Calculated properties

[transition-state theory on r2SCAN+rVV10] amorphous SiO₂ film surface with an areal OH density of 4.1/nm², reaction O-H* + MoCl5 → O-MoCl4* + HCl at a full inhibitor layer of (tert-butyl)(dimethylamino)dimethylsilane (bound by SiMe2(tBu)(NMe2) + H* → SiC6H15* + C2H7N; 2.1 per nm²), less one molecule per cell,, 1.45 nm² cell, gas at 10 Pa (remark: not checked against measurements; one patch of a glass that a learned potential made; the slab has a lower form; with estimated vibrations): log10 of the rate coefficient for desorption of the gaseous product in s⁻¹ at 400 °C = 10.8, log10 of the fraction of impinging molecules that react at 400 °C = -5.6
[transition-state theory on HSE06-D3(BJ)//r2SCAN+rVV10] amorphous Si₃N₄ film surface with NH₂ and NH site densities of 4.3 and 4.3 nm⁻², respectively, reaction [C2H2N3]* + Ru(tmm)(CO)3 → [C2H2N3]Ru(tmm)(CO)2* + CO (Ru(tmm)(CO)3 = tricarbonyl(trimethylenemethane)ruthenium) at a full inhibitor layer of 1,2,4-triazole (bound by triazole + NH2* → C2H2N3* + NH3; 3.4 per nm²), less one molecule per cell,, 1.16 nm² cell, gas at 10 Pa (remark: not checked against measurements; its edge-sharing tetrahedra may be unusually reactive; one patch of a glass that a learned potential made; the separated products may be too high; the slab has a lower form; with estimated vibrations): log10 of the rate coefficient for desorption of the gaseous product in s⁻¹ at 250 °C = 12.9
[transition-state theory on r2SCAN+rVV10] amorphous Al₂O₃ film surface with an areal OH density of 7.2/nm², reaction C3H7O* + H2 → iPrOH + H* at a full inhibitor layer of isopropanol (bound by iPrOH + OH* → C3H7O* + H2O; 3.6 per nm²), 1.11 nm² cell, gas at 10 Pa (remark: this method missed its lab check on layers' densities and losses; one patch of a glass that a learned potential made; the slab has a lower form): log10 of the rate coefficient for desorption of the gaseous product in s⁻¹ at 250 °C = 9.8, log10 of the fraction of impinging molecules that react at 250 °C = -21.0